Computed values

At the MACE-MPA-0 (machine-learned potential) level, rhombohedral LaBiAl₂O₆ (R3) shows an incompressibility of 154 GPa.
According to DFT-LDA, In2GaAlAs4 (Pmm2) has an incompressibility of 67 GPa.
At the MACE-MPA-0+D3(BJ) (machine-learned potential) level, GaLu2InO6 (R3) shows an incompressibility of 164 GPa.
At the PET-OMat-S (machine-learned potential) level, Fe2Co3Ni3 (Pmmm) shows an incompressibility of 181 GPa.
According to SevenNet-l3i5 (machine-learned potential), In2ScGa2AlN6 (Cm) has an incompressibility of 148 GPa.
Measurements on Ta2N (phase not stated) find a bulk modulus of 360 GPa. According to r²SCAN, hexagonal Ta₂N (P3̄1m) has an incompressibility of 302 GPa.
According to PET-OMat-S (machine-learned potential), rhombohedral CdSnTe₃ (R3m) has an incompressibility of 42 GPa.
At the MACE-MPA-0 (machine-learned potential) level, rhombohedral ordered InP₀.₅Sb₀.₅ (R3̄m) shows an incompressibility of 55 GPa.
At the RPBE+D3 level, trigonal GeSSe (P3m1) shows an incompressibility of 36 GPa.
According to GGA-PBEsol, trigonal MgCdZnO₃ (P3m1) has an incompressibility of 119 GPa.
According to WC, KLiSnN2 (P-4m2) has an incompressibility of 57 GPa.
Experiment gives GaP (F-43m) a bulk modulus of 87.4 GPa (zincblende, EXAFS). At the DFT-LDA level, 3C-GaP shows an incompressibility of 90 GPa.
At the SevenNet-l3i5 (machine-learned potential) level, Mg2SnSiO6 (Cc) shows an incompressibility of 70 GPa.
As measured, PbF2 (Fm-3m) has a bulk modulus of 61 GPa (fluorite). According to GGA-PBE, β-PbF₂ has an incompressibility of 79 GPa.
At the MACE-MPA-0 (machine-learned potential) level, TaNb5N6 (P-62m) shows an incompressibility of 406 GPa.
At the PET-MAD-S 1.6 (machine-learned potential) level, NaMg4LaBi4 (P2/m) shows an incompressibility of 35 GPa.
According to WC, monoclinic HfTi₂SiO₈ (Pm) has an incompressibility of 237 GPa.
In experiments on GaSb (F-43m), the bulk modulus is 56.1 GPa (4-coordinated). According to GGA-PBEsol, zinc-blende GaSb (F-43m) (remark: doubtful: the k-mesh, or the interpolation on it, may be too coarse) has an incompressibility of 48 GPa.
According to PET-OMat-S (machine-learned potential), trigonal Fe₃CoPtNi (P3m1) has an incompressibility of 175 GPa.
At the PET-OMat-S (machine-learned potential) level, In2CTe (R3m) shows an incompressibility of 44 GPa.
According to MACE-MPA-0 (machine-learned potential), NiCuAg (Cmcm) has an incompressibility of 119 GPa.
At the PET-OMat-S (machine-learned potential) level, YSc3AlN5 (Cm) shows an incompressibility of 175 GPa.
At the PET-OMat-S (machine-learned potential) level, hexagonal ordered Ta₀.₅Nb₀.₅C (P6̄m2) shows an incompressibility of 272 GPa.
According to PET-OMAD-S (machine-learned potential), orthorhombic Ru₃Rh (Cmcm) has an incompressibility of 317 GPa.
At the MACE-MPA-0 (machine-learned potential) level, tetragonal Fe₃CoNi₂ (P4/mmm) shows an incompressibility of 160 GPa.
According to PET-MAD-S 1.6 (machine-learned potential), W2CSi (P-6m2) has an incompressibility of 278 GPa.
According to SevenNet-0 (machine-learned potential), cubic Li₂Zn₃Te₄ (P4̄3m) has an incompressibility of 32 GPa.
At the GGA-PBEsol level, triclinic YScTa₂O₈ (P1) shows an incompressibility of 129 GPa.
According to PET-MAD-S 1.6 (machine-learned potential), orthorhombic ordered Al₀.₅Ga₀.₅As₀.₇₅Sb₀.₂₅ (Pmm2) has an incompressibility of 63 GPa.
At the PBE+D3(BJ) level, trigonal Sn₂GeSe₆ (P3̄1m) shows an incompressibility of 35 GPa.
At the Stillinger-Weber (force field) level, Cd2Zn2SSe3 (Pm) shows an incompressibility of 65 GPa.
According to PET-OMat-S (machine-learned potential), trigonal FeCoPtNi₉ (P3m1) has an incompressibility of 189 GPa.